Computed values

Within PBEsol on HSE06 geometries, a complex of a missing O atom and substitutional La on the Zr site (v_O–La_Zr) in O4SiZr [I41/amd] (charge -2, spin 1/2, about Cs symmetry, nucleus: Zr with 7 O at 2.13 to 2.32 Å, with the most spin) (remark: hardly checked against measurements for such a metal; much of the isotropic part may be the PAW potential's error; the isotropic part is numerically unsure by about 3 MHz; the orbital term is left out, and may be large; the isotropic part lacks core polarization) is found to have a ⁹¹Zr isotropic hyperfine coupling constant of -16.9 MHz. Within r2SCAN on HSE06 geometries, a complex of substitutional Sr on the Zr site and substitutional Nb on the Zr site (Sr_Zr–Nb_Zr) in baddeleyite (O2Zr) (charge -2, spin 1/2, about C1 symmetry, nucleus: Zr with 7 O at 2.06 to 2.27 Å, 3.41 Å from the atom with the most spin) (remark: hardly checked against measurements for such a metal; the isotropic part is numerically unsure by about 3 MHz; the isotropic part lacks core polarization; in a test radical the isotropic part was over 25% off the all-electron value) is found to have a ⁹¹Zr isotropic hyperfine coupling constant of -8.37 MHz. W on Hf's site in HfZrO4 [Pc] (polar orthorhombic phase, Hf and Zr in alternate (001) planes, charge +1, spin 1/2, about C1 symmetry, nucleus: Zr with 7 O at 2.03 to 2.28 Å, 3.49 Å from the atom with the most spin) was studied in r2SCAN on HSE06 geometries (remark: hardly checked against measurements for such a metal; the isotropic part is numerically unsure by about 3 MHz; the isotropic part lacks core polarization; in a test radical the isotropic part was over 25% off the all-electron value), where its ⁹¹Zr isotropic hyperfine coupling constant equals -8.06 MHz. A complex of substitutional Zr on the Al site and substitutional Zn on the Al site (Zr_Al–Zn_Al) in α-Al2O3 (charge +1, spin 1/2, about C1 symmetry, nucleus: Zr with 6 O at 1.96 to 2.19 Å, part of the defect, 4.28 Å from the atom with the most spin) was studied in DD-PBE0 on HSE06 geometries (remark: the isotropic part is numerically unsure by about 3 MHz; the isotropic part lacks core polarization), where its ⁹¹Zr isotropic hyperfine coupling constant equals 0.00 MHz. A complex of substitutional Zr on the La site and substitutional Y on the La site (Zr_La–Y_La) in hexagonal La2O3 (charge 0, spin 1/2, about Cs symmetry, nucleus: Zr with 5 O at 2.06 to 2.13 Å, part of the defect and with the most spin) was studied in PBEsol on HSE06 geometries (remark: this charge is never the stable one; the isotropic part is numerically unsure by about 3 MHz; the isotropic part lacks core polarization), where its ⁹¹Zr isotropic hyperfine coupling constant equals -1.03 MHz. Within r2SCAN on HSE06 geometries, Ti on Hf's site next to Zr on Hf's site in monoclinic HfO2 [P21/c] (charge -2, spin 1, about C1 symmetry, nucleus: Zr with 7 O at 1.96 to 2.31 Å, part of the defect, 3.91 Å from the atom with the most spin) (remark: hardly checked against measurements for such a metal; the isotropic part is numerically unsure by about 3 MHz; the isotropic part lacks core polarization; in a test radical the isotropic part was over 25% off the all-electron value) is found to have a ⁹¹Zr isotropic hyperfine coupling constant of 2.07 MHz.